Q: What does rev-vdW-DF2 give for BH3 on Cl/Mo(110) at an Cl precoverage of 5.3 atoms/nm² (1.12 nm² cell)?
A: The shortest bond from adsorbate B to surface Mo is 2.31 Å, the shortest bond from adsorbate H to surface Mo is 1.97 Å and the longest B-H bond length within the adsorbate is 1.29 Å.